Al3P2As (P-4m2), at 3 GPa; DFT (PBEsol); softest optical mode frequency at q = 0 (negative if unstable): 71.96 cm-1; directionally averaged lattice thermal conductivity κL at 300 K: 33.02 W/m·K; κL perpendicular to c at 300 K: 38.60 W/m·K; lattice thermal conductivity κL along c at 300 K: 21.85 W/m·K; lattice thermal conductivity (κxx + κyy + κzz)/3 at 300 K with one isotope per element: 33.02 W/m·K
FePb (P6/mmm); DFT (PBEsol); softest optical mode frequency at q = 0 (negative if unstable): 55.12 cm-1
In2NP (P3m1); DFT (r2SCAN); softest optical mode frequency at q = 0 (negative if unstable): 32.35 cm-1
In4GaP2Sb3 (R3m), (0001) in-plane biaxial strain of +1.6%; DFT (PBEsol); softest optical mode frequency at q = 0 (negative if unstable): 26.76 cm-1
chromium disilicide (Fddd); GAM; softest optical mode frequency at q = 0 (negative if unstable): 208.8 cm-1
KBrF2 (P6_3/mmc), at the lattice parameters of RbBrF2; BLYP (remark: doubtful: it relaxed to a cell whose proportions differ from the given one's by over 8%); softest optical mode frequency at q = 0 (negative if unstable): 23.56 cm-1
Cs3Au3P2 (R-3m); hybrid DFT (HSE06); softest optical mode frequency at q = 0 (negative if unstable): 28.70 cm-1
Li2KInCl6 (R-3); MACE-MPA-0 (machine-learned potential); softest optical mode frequency at q = 0 (negative if unstable): 68.40 cm-1